With optB88-vdW, we obtain for α-WP2 (010) (7.9 Å film) an electronic density of states near the Fermi level (within about 0.2 eV) of 0.523 states/eV per atom.
With HISS, we obtain for tetragonal Al3V5 (100) (space group I4/mmm) (9.1 Å film) an electronic density of states near the Fermi level (within about 0.2 eV) of 0.481 states/eV per atom.
With DFT (PBEsol), we obtain for a film with its surfaces parallel to the (100) planes of Pt4La4Sr (about 10 Å thick (on the ordered crystal's own axes), with Y for the outermost La) an electronic density of states near the Fermi level (within about 0.2 eV) of 0.669 states/eV per atom.
With DFT (r2SCAN), we obtain for triclinic GaAg2PdF6 (110) (space group P-1) (6.5 Å film) an electronic density of states near the Fermi level (within about 0.2 eV) of 0.388 states/eV per atom.
With N12, we obtain for orthorhombic CuRh5Y6 (010) (space group Cmmm) (21.5 Å film) an electronic density of states near the Fermi level (within about 0.2 eV) of 0.590 states/eV per atom.
Calculations on tetragonal CuRuNb (110) (space group I4mm) (11.4 Å film) with DFT (r2SCAN) yield an electronic density of states near the Fermi level (within about 0.2 eV) of 0.593 states/eV per atom.
With DFT (r2SCAN), we obtain for tetragonal Ru3Ti2Sc (101) (space group P4/mmm) (11.7 Å film) an electronic density of states near the Fermi level (within about 0.2 eV) of 0.412 states/eV per atom.
With r2SCAN+rVV10, we obtain for WNiAl (space group Cmmm) an electronic density of states near the Fermi level (within about 0.2 eV) of 0.586 states/eV per atom.
With DFT (PBEsol), we obtain for orthorhombic Al2MoTi (space group Imm2) an electronic density of states near the Fermi level (within about 0.2 eV) of 0.716 states/eV per atom and an avg. Fermi velocity vF of 2.619 10⁵ m/s.
Calculations on hexagonal GaAu (11-20) (space group P6_3/mmc) (5.8 Å film) with DFT (r2SCAN) yield an electronic density of states near the Fermi level (within about 0.2 eV) of 0.444 states/eV per atom.
With HISS, we obtain for the (100) surface of NbW2 (space group Cmmm) (9.5 Å film) an electronic density of states near the Fermi level (within about 0.2 eV) of 0.668 states/eV per atom.
With DFT (PBEsol), we obtain for orthorhombic V3PN (110) (space group Cmcm) (5.9 Å film) an electronic density of states near the Fermi level (within about 0.2 eV) of 0.820 states/eV per atom.
With r2SCAN+rVV10, we obtain for monoclinic Ni3La2Si2 (001) (space group C2/m) (17.8 Å film) an electronic density of states near the Fermi level (within about 0.2 eV) of 0.679 states/eV per atom.
With DFT (r2SCAN), we obtain for a film with its surfaces parallel to the (010) planes of Zn5Pd (about 12 Å thick) an electronic density of states near the Fermi level (within about 0.2 eV) of 0.250 states/eV per atom.
With hybrid DFT (HSE06), we obtain for the (110) surface of SrCa2Au (space group P4mm) (8.0 Å film) an electronic density of states near the Fermi level (within about 0.2 eV) of 0.737 states/eV per atom.
With rVV10, we obtain for a two-dimensional (2D) nanosheet of monoclinic TaZr2Se6 (space group C2/m) (1 layer) an electronic density of states near the Fermi level (within about 0.2 eV) of 0.369 states/eV per atom.